DFT results

Within HSE06 ΔSCF on r2SCAN geometries, a Zn atom (neighbours O at 1.92, 2.00 and 2.08 Å; H at 1.69 Å; nearest metal Ga at 2.99 Å; 1.69 Å from the defect) at an O vacancy holding two H (charge 0; as two H on metals; the missing O was bonded to 1 Ga and 2 Zn; nearest metals Zn at 1.5 Å, Zn at 2.7 Å, Zn at 2.8 Å, Zn at 3.5 Å and Ga at 3.5 Å) in amorphous InGaZnO4 (a-InGaZnO4) (remark: not checked against measurements; a learned potential made the glass; the structure isn't a minimum in HSE06; includes a lasting rearrangement of the glass) is found to have a core-level Zn 2p binding-energy shift (relative to its element's mean in the defect-free film) of 0.13 eV.